DFT results

Formula, Symmetry, Functional, Cell parameter a [angstrom], c lattice constant [angstrom], Mass per unit volume [g cm⁻³], Average nearest-neighbor distance [angstrom]
RaAuSF, "P4/nmm, no. 129", r2SCAN, 4.354, 9.368, 8.863, 2.706